Simulation summary

LAK on r2SCAN geometries gives a Ga atom (neighbours O at 1.83, 1.91, 1.91, 1.92 and 2.15 Å; nearest metal Ga at 2.96 Å; 4.05 Å from the defect) at an O vacancy (charge +1; the missing O was bonded to 3 Ga; nearest metals Ga at 1.7 Å, Ga at 2.0 Å, Ga at 2.3 Å, Ga at 3.1 Å and Ga at 3.2 Å) in amorphous Ga2O3 (remark: not checked against measurements; a learned potential made the glass; the isotropic part lacks core polarization; this form is never the stable one in HSE06) an isotropic component of the ⁶⁹Ga hyperfine coupling tensor of 35.7 MHz, a ⁶⁹Ga principal hyperfine coupling (smallest in magnitude) of 34.2 MHz, a ⁶⁹Ga hyperfine tensor eigenvalue of second-largest magnitude of 34.3 MHz and a gallium-69 principal hyperfine parameter A of largest magnitude of 38.5 MHz. r2SCAN predicts that a Ga atom (neighbours O at 1.82, 1.87 and 1.90 Å; nearest metal Zn at 3.06 Å; 1.62 Å from the defect) with the most spin in its sphere at an O vacancy (charge +1; the missing O was bonded to 1 In, 1 Ga and 2 Zn; nearest metals Ga at 1.6 Å, In at 2.1 Å, Zn at 2.5 Å, Zn at 2.5 Å and Zn at 3.7 Å) in a-InGaZnO4 obtained at a quenching rate of 3 K ps⁻¹ (remark: not checked against measurements; a learned potential made the glass; this method's Ga and In couplings were 30 to 70% too small in two measured radicals; the isotropic part lacks core polarization; this form is never the stable one in HSE06) has an isotropic component of the ⁶⁹Ga hyperfine coupling tensor of 2270 MHz, a ⁶⁹Ga principal hyperfine coupling (smallest in magnitude) of 2197 MHz, a ⁶⁹Ga hyperfine tensor eigenvalue of second-largest magnitude of 2201 MHz and a gallium-69 principal hyperfine parameter A of largest magnitude of 2412 MHz.